DFT results

- a-Mo-Ni (50 at.% Ni, balance Mo): r²SCAN (remark: a learned potential made the glass; some cells are partly ordered; this method failed its lab check) total thermal conductivity at 300 K 7.19 W/mK, electronic thermal conductivity κe at T = 300 K 6.33 W/mK, lattice thermal conductivity at 300 K 0.85 W/mK